{"formula": "orthorhombic B4 Ru1 U1", "sg": "Cmmm", "xc": "r2SCAN", "net spin moment [μ_B/atom]": 0.00}
{"formula": "monoclinic Ag1 Nb1 O3", "sg": "C2/m", "xc": "r2SCAN", "net spin moment [μ_B/atom]": 0.00}
{"formula": "L12 Pt3Ga", "xc": "r2SCAN", "net spin moment [μ_B/atom]": 0.00}
{"formula": "tetragonal Ca1 Rh4 Sn2 Y1", "sg": "P4/mmm", "xc": "r2SCAN", "net spin moment [μ_B/atom]": 0.08}
{"formula": "tetragonal Ir5 Sc1 Si2 Y2", "sg": "P4/mbm", "xc": "r2SCAN", "net spin moment [μ_B/atom]": 0.00}
{"formula": "NiIr7", "sg": "P-6m2", "xc": "r²SCAN+rVV10", "remark": "the magnetic order is undecided", "net spin moment [μ_B/atom]": 0.09}
{"formula": "triclinic Fe2 N1", "sg": "P-1", "xc": "r2SCAN", "net spin moment [μ_B/atom]": 1.05, "experiment": "Fe2 N1 (ζ, Pbcn): saturation moment per atom 0.033 μB (0 K)"}
{"formula": "trigonal Al2 Ir1 Li3", "sg": "P-3m1", "xc": "r2SCAN", "net spin moment [μ_B/atom]": 0.00}
{"formula": "orthorhombic ordered ZnGe0.5Si0.5As2", "sg": "P222_1", "xc": "r²SCAN+rVV10", "net spin moment [μ_B/atom]": 0.00}
{"formula": "KLi3Ta4O12", "sg": "Im-3", "xc": "r²SCAN+rVV10", "net spin moment [μ_B/atom]": 0.00}
{"formula": "rhombohedral Co1 O3 Sc1", "sg": "R3c", "xc": "r2SCAN", "net spin moment [μ_B/atom]": 0.00}
{"formula": "hexagonal Al1 B2", "sg": "P6/mmm", "xc": "PBEsol", "net spin moment [μ_B/atom]": 0.00}
{"formula": "CsPt3PbBi2", "sg": "R-3m", "xc": "r2SCAN", "remark": "the magnetic order is undecided", "net spin moment [μ_B/atom]": 0.09}
{"formula": "Li3LaBi2", "sg": "P-3m1", "xc": "r²SCAN+rVV10", "net spin moment [μ_B/atom]": 0.00}
{"formula": "tetragonal Ba1 Cu1 H3", "sg": "I4/mcm", "xc": "r2SCAN", "net spin moment [μ_B/atom]": 0.00}
{"formula": "KPtSbO4", "sg": "Pnma", "xc": "r2SCAN", "net spin moment [μ_B/atom]": 0.00}
{"formula": "rhombohedral ordered NaI0.5Br0.5", "sg": "R-3m", "xc": "r²SCAN+rVV10", "net spin moment [μ_B/atom]": 0.00}
{"formula": "SrPd9As2P3", "sg": "P63/mmc", "xc": "r2SCAN", "net spin moment [μ_B/atom]": 0.00}
{"formula": "tetragonal ordered K0.5Na0.5N3", "sg": "P4/mcc", "xc": "PBEsol", "net spin moment [μ_B/atom]": 0.00}
{"formula": "rhombohedral Li1 Pb3 Pt2", "sg": "R3m", "xc": "r2SCAN", "net spin moment [μ_B/atom]": 0.00}
{"formula": "tetragonal Nb2 Sn1 Ti1", "sg": "P4_2/mmc", "xc": "r2SCAN", "net spin moment [μ_B/atom]": 0.32}
{"formula": "orthorhombic Al3 As1 S3", "sg": "Pmm2", "xc": "r2SCAN", "net spin moment [μ_B/atom]": 0.00}
{"formula": "monoclinic I3 Rb1", "sg": "C2/m", "xc": "rev-vdW-DF2", "net spin moment [μ_B/atom]": 0.00}
{"formula": "tetragonal Cd1 La2 Rh2", "sg": "P4/mbm", "xc": "r²SCAN+rVV10", "net spin moment [μ_B/atom]": 0.00}